Calculated properties

We ran DFT-r2SCAN on Ca2AgCs3Cl9 [P-3m1] and found that its average on-site plus induced spin moment μ_s per Ag is 1 Bohr magnetons.